Calculated properties

compound & symmetry & case & method & remark & result \\
\hline
PtZrTiS$_{6}$ & - & two-dimensional crystal, both in-plane lattice constants changed by +3% & PBE+SOC & - & hole mass (harmonic mean over directions) 0.548 m_e \\
ordered Sn$_{0.25}$Si$_{0.75}$ & P3m1, #156 & ε_[11$\bar{2}$0] = +0.8%, uniaxial & PET-OMAD-S (machine-learned potential) & without LO-TO splitting & highest zone-center phonon 442 cm⁻¹ \\
TaVMoO$_{8}$ & Cm, #8 & ε_[001] = +2%, uniaxial & r2SCAN & - & longest distance from V to its first shell of neighbours 1.721 Å; mean transverse strain -0.372 % \\
Mo$_{3}$RuNi$_{2}$Si$_{3}$ & P3m1, #156 & ε$_{biax}$ = +0.5% in the (0001) plane & PBE & - & volume 15.3 Å³ per atom \\
ordered ReS₀.₅Se₁.₅ & No. 156 & - & LDA & - & density of states within about 0.2 eV of the Fermi level 0.720 states/eV per atom \\
HgCoVO$_{4}$ & Cmcm, #63 & - & PBE+U & - & formation energy -1.50 eV per atom \\
Pb$_{2}$MgH$_{6}$ & I4/mmm, #139 & - & rev-vdW-DF2 & doubtful: it relaxed to a cell whose proportions differ from the given one's by over 8% & density of states at the Fermi level 0.099 states/eV per atom \\
LiAg$_{2}$Al & Fm$\bar{3}$m, #225 & - & PBEsol & - & bulk modulus 87 GPa \\